Formula	Space group	Functional	Bulk modulus [GPa]
N$_3$NbRe$_5$	P6$_3$mc, #186	r²SCAN	396
AuC$_4$Ca	Pmma, #51	r²SCAN	97
C$_8$Ti$_{12}$Tl$_5$	P$\bar{6}$m2, #187	r²SCAN	150
Ni3Ga3Ge2	R3m	r²SCAN	129
Zr5ZnSn3	P63/mcm	r²SCAN	115
Co$_3$La$_4$O$_{12}$W	P2$_1$/c, #14	r2SCAN+U	140
AlBeCoO$_4$	P4$_1$22, #91	r²SCAN	237
Si$_3$Te$_4$	R$\bar{3}$m, #166	r2SCAN+rVV10	42
Cs$_2$HgInKS$_3$Te	P2$_1$/c, #14	r²SCAN	17
Mn$_3$PbPd$_6$	P4/mmm, #123	r²SCAN	139
C$_2$LiN$_4$Y	Pbcn, #60	r2SCAN+rVV10	50
B$_6$Ba$_2$O$_{12}$Sn	R$\bar{3}$, #148	r²SCAN	51
ClF$_7$Ti$_2$	C2/c, #15	r²SCAN	6
As$_9$BFeGa$_7$O$_{36}$	C2, #5	r²SCAN	40
ErGaZn	P6$_3$mc, #186	r²SCAN	85
Ta2V4O15	P4/n	r²SCAN	46